Simulation summary

Formula & Symmetry & Functional & Result \\
\hline
ordered Zr0.1875Ti0.8125 & Amm2 & r2SCAN & elastic constant C44 42.6 GPa; elastic constant C55 43.5 GPa; elastic constant C66 44.6 GPa \\
ordered Hf0.5Ti0.5PdCuIn & P-4m2 & r2SCAN & elastic constant C11 231 GPa; elastic constant C12 73.3 GPa; elastic constant C13 137 GPa; elastic constant C33 165 GPa; elastic constant C44 77.3 GPa; elastic constant C66 15.6 GPa \\
Ba8Pd2PtAu & P2/m & r2SCAN & elastic constant C11 26.5 GPa; elastic constant C12 13.0 GPa; elastic constant C13 18.4 GPa; elastic constant C22 33.1 GPa; elastic constant C23 17.0 GPa; elastic constant C44 10.7 GPa \\
AgScF4 & P21/c & r2SCAN & elastic constant C46 -13.0 GPa \\